- monoclinic BaMg3GeN4 [Cm]: r2SCAN meta-GGA highest polar longitudinal optical phonon frequency 769 cm-1
- monoclinic YPaS4 [C2/m], T = 600 K: r²SCAN+rVV10 frequency ω at which the normalized cumulative κL of 100 nm grains reaches 50% 62 cm-1, frequency ω at which the normalized cumulative κL of 100 nm grains reaches 90% 134 cm-1
- AgHgPS4 [Pc]: r2SCAN meta-GGA formation enthalpy -0.27 eV per atom
- monoclinic Mg5CdO6 [C2/m]: r2SCAN meta-GGA position of the strongest Raman peak 589 cm-1, percent of the area under the Raman spectrum due to the strongest band 37, Raman efficiency of the strongest peak 18 ×10⁻⁹ per cm per sr, spectrally integrated Raman efficiency (all bands) 48 ×10⁻⁹ per cm per sr, mean ε∞ 3.35
- monoclinic (H3O)2ZrF6 [C2/c]: r²SCAN+rVV10 (remark: without LO-TO splitting) highest optical phonon frequency at Γ 3112 cm-1
- orthorhombic Cd4Te3S [Pmn21]: r²SCAN+rVV10 and r²SCAN band center of the strongest IR absorption 258 cm-1, IIR of the strongest band 234 km/mol, total integrated IR intensity 1446 km/mol, highest polar longitudinal optical phonon frequency 279 cm-1
- orthorhombic Dy3S2Cl5 [Pnma], T = 300 K: r2SCAN meta-GGA κ_lat (a axis) 1.3 W/m·K, phonon thermal conductivity along b 0.66 W/m·K, κL along c 0.99 W/m·K
- tetragonal TbBi2O4I [P4/mmm], T = 300 K: r2SCAN meta-GGA median speed of heat-carrying phonons along the highest-κ direction 1.7 km/s, median lifetime of phonons carrying heat along the best-conducting direction 10 ps